First-principles data

| crystal | symmetry | case | method | remark | electron affinity χ [eV] | lab value |
|---|---|---|---|---|---|---|
| In4AlP2Sb3 | Imm2 | (010) surface, 4.4 Å film | r2SCAN meta-GGA | - | 4.0 | - |
| Ba2CdAsBi | Cmc21 | (100) surface, 9.4 Å film | HSE06 hybrid DFT | - | 2.8 | - |
| AgCdAlTe3(010) surface | Cm, no. 8 | film thickness 8.9 Å | r2SCAN meta-GGA | - | 3.6 | - |
| BaWN3(010) surface | C2/m, no. 12 | film thickness 7.7 Å | vdW-DF-cx | - | 1.6 | - |
| Ta2SnO6(110) surface | C2/m, no. 12 | film thickness 10.6 Å | HSE06 hybrid DFT | - | 4.0 | - |
| YInSnBr6(11-20) surface | P312, no. 149 | film thickness 7.4 Å | DFT-LDA | - | 3.2 | - |
| Al2PAs(100) surface | Pca21, no. 29 | film thickness 3.4 Å | sX-LDA | - | 3.9 | - |
| Zr3TiS8 | - | neutral S monovacancy (next to 3 Zr) in a sheet, 36 atoms/cell | HISS | doubtful | 5.2 | - |
| Sr2AsCl(11-20) surface | R-3m, no. 166 | film thickness 8.9 Å | DFT-LDA | - | 2.2 | - |
| Cd5S4Te(100) surface | I-4m2, no. 119 | film thickness 6.3 Å | r²SCAN+rVV10 | - | 4.0 | - |
| K2SbBr5 | C2 | (100) surface, 11.8 Å film | DFT (PBEsol) | - | 3.8 | - |
| BeGeN2 | I-42d | (110) surface, 5.9 Å film | HSE06 hybrid DFT | - | 3.3 | - |
| AgCl | P42/mnm | (100) surface, 10.6 Å film | HSE12 | - | 4.2 | AgCl (Fm-3m): electron affinity = 3 eV |
| HgI2 (mercuric iodide) | I41/amd, no. 141 | nanosheet, layer number N = 1 | PBEsol+D3(BJ) | - | 4.5 | - |
| CdHg4SSe4(100) surface | Imm2, no. 44 | film thickness 8.6 Å | mBEEF | - | 4.9 | - |
| RhSbS3 | - | nanosheet | HSE06 hybrid DFT | - | 4.5 | - |